Simulation summary

According to BEEF-vdW on rev-vdW-DF2 geometries, an ordered monolayer of the phosphonic acid C7H9O3P (R-PO(OH)2 → RPO3H* + H*, R = benzyl, H* on a surface anion) on bare AlN(10-10) (3.24 molecules per nm², 1 per cell) (remark: this kind of calculation missed its lab check; such changes were mostly too negative; protons moved, so the layer isn't quite the equation's product) has a ΔWF upon coating (vacuum-level offset, band bending not included) of 1.11 eV.
According to r2SCAN+rVV10 on rev-vdW-DF2 geometries, an ordered monolayer of the thiol C4H10S (R-SH → RS* + H*, R = butyl, H* on a surface anion) on bare (10-10) surface of GaN (2.43 molecules/nm², 2 per cell) (remark: this kind of calculation missed its lab check; such changes were mostly too negative) has a ΔWF upon coating (vacuum-level offset, band bending not included) of -0.85 eV.
According to BEEF-vdW on rev-vdW-DF2 geometries, an ordered monolayer of the phosphonic acid C2H7O3P (R-PO(OH)2 → RPO3H* + ½ H2, R = ethyl) on clean platinum (111) surface (4.28 molecules/nm², 2 per cell) (remark: this kind of calculation missed its lab check; such changes were mostly too negative) has a work-function modification Δϕ due to the coating of -1.89 eV.
According to r2SCAN+rVV10 on rev-vdW-DF2 geometries, an ordered monolayer of the alcohol C12H26O (R-OH → RO* + ½ H2, R = dodecyl) on clean rhodium (111) surface (4.6 molecules/nm², 2 per cell) (remark: this kind of calculation missed its lab check; such changes were mostly too negative) has a work-function modification Δϕ due to the coating of -1.76 eV.
According to r2SCAN+rVV10 on rev-vdW-DF2 geometries, an ordered monolayer of the carboxylic acid C13H26O2 (R-COOH → RCOO* + ½ H2, R = dodecyl) on clean aluminum (111) surface (4.84 molecules/nm², 1 per cell) (remark: this kind of calculation missed its lab check; such changes were mostly too negative; a thicker slab binds a little more weakly) has a work-function modification Δϕ due to the coating of -1.92 eV.
At the r2SCAN+rVV10 on rev-vdW-DF2 geometries level, an ordered monolayer of the phosphonic acid C11H23O3P (R-PO(OH)2 → RPO3H* + ½ H2, R = undec-10-enyl) on clean nickel (111) surface (4.81 molecules/nm², 1 per cell) (remark: this kind of calculation missed its lab check; such changes were mostly too negative) shows a work-function modification Δϕ due to the coating of -0.81 eV.
According to optB88-vdW on rev-vdW-DF2 geometries, an ordered monolayer of the alcohol C4H10O (R-OH → RO* + ½ H2, R = butyl) on clean gold (111) surface (3.92 molecules/nm², 2 per cell) (remark: this kind of calculation missed its lab check; such changes were mostly too negative; noisy by about 0.05 eV; without the herringbone reconstruction) has a work-function modification Δϕ due to the coating of -0.97 eV.
At the BEEF-vdW on rev-vdW-DF2 geometries level, an ordered monolayer of the phosphonic acid C12H27O3P (R-PO(OH)2 → RPO3H* + H*, R = dodecyl, H* on a surface anion) on pristine m-ZrO2(001) (2.48 molecules/nm², 2 per cell) (remark: this kind of calculation missed its lab check; such changes were mostly too negative; the surface may rebuild to a lower form; protons moved, so the layer isn't quite the equation's product; includes a rearrangement of the surface) shows a ΔWF upon coating (vacuum-level offset, band bending not included) of -1.63 eV.
At the optB88-vdW on rev-vdW-DF2 geometries level, an ordered monolayer of the thiol C18H38S (R-SH → RS* + H*, R = octadecyl, H* on a surface anion) on bare (110) surface of RuO2 (2.55 molecules/nm², 1 per cell) (remark: this kind of calculation missed its lab check; r2SCAN+rVV10's magnetism here may be an artefact; such changes were mostly too negative; noisy by about 0.05 eV; without spin, though the layer may be magnetic) shows a work-function modification Δϕ due to the coating of -0.74 eV.
According to BEEF-vdW on rev-vdW-DF2 geometries, an ordered monolayer of the thiol C6H5F9S (R-SH → RS* + H*, R = 1H,1H,2H,2H-perfluorohexyl, H* on a surface anion) on bare rutile SnO2(110) (2.33 molecules per nm², 1 per cell) (remark: this kind of calculation missed its lab check; sensitive to the slab's thickness; such changes were mostly too negative) has a ΔWF upon coating (vacuum-level offset, band bending not included) of -0.10 eV.
According to optB88-vdW on rev-vdW-DF2 geometries, an ordered monolayer of the carboxylic acid C13H10O2 (R-COOH → RCOO* + ½ H2, R = biphenyl-4-yl) on clean copper (100) surface (3.94 molecules/nm², 2 per cell) (remark: this kind of calculation missed its lab check; such changes were mostly too negative; noisy by about 0.05 eV) has a work-function modification Δϕ due to the coating of -1.39 eV.
At the optB88-vdW on rev-vdW-DF2 geometries level, an ordered monolayer of the phosphonic acid C10H6F17O3P (R-PO(OH)2 → RPO3H* + H*, R = 1H,1H,2H,2H-perfluorodecyl, H* on a surface anion) on bare tetragonal SrTiO3(001), SrO-ended (2.2 molecules/nm², 2 per cell) (remark: this kind of calculation missed its lab check; such changes were mostly too negative; protons moved, so the layer isn't quite the equation's product; includes a rearrangement of the surface) shows a ΔWF upon coating (vacuum-level offset, band bending not included) of 2.42 eV.
According to BEEF-vdW on rev-vdW-DF2 geometries, an ordered monolayer of the silanetriol C18H40O3Si (O-H* + R-Si(OH)3 → O-Si(OH)2R* + H2O, R = octadecyl) on hydroxylated monoclinic HfO2(001), with 7.6 bridging OH per nm² (3.79 molecules per nm², 1 per cell) (remark: this kind of calculation missed its lab check; such changes were mostly too negative; the silanes aren't cross-linked) has a ΔWF upon coating (vacuum-level offset, band bending not included) of -0.56 eV.